DFT results

Q: What does rev-vdW-DF2 give for the reaction Ru(C6H6)(chd)* → Ru(C6H6)* + chd* on Ru(10-15) precovered with 1.2 chd per nm² (1.69 nm² cell, chd: 1,3-cyclohexadiene) (remark: this method missed its lab check on clean surfaces' barriers; DFT didn't follow the whole path; it binds differently on the clean surface)?
A: The TS energy shift, covered minus clean surface, gas-referenced is 0.58 eV.